We ran DFT (PBE) on ordered W$_{0.5}$Mo$_{0.5}$O$_{3}$ (space group Pmm2) and found that its average volume per atom is 14 Å^3/atom.
When Sn$_{3}$S$_{4}$Se$_{2}$ (space group P3m1) (+2.4% biaxial strain parallel to (0001)) is calculated with MACE-MPA-0+D3(BJ) (machine-learned potential), the average volume per atom is 24 Å^3/atom.
We ran rVV10 on Hf3Zr2S3Se7 (space group P3m1) (-0.75% biaxial strain in the (0001) plane) and found that its average volume per atom is 25 Å^3/atom.
When Ti$_{3}$TaCo$_{12}$ intermetallic (space group R-3m) (-1.2% biaxial strain parallel to (0001)) is calculated with EAM (force field), the average volume per atom is 12 Å^3/atom.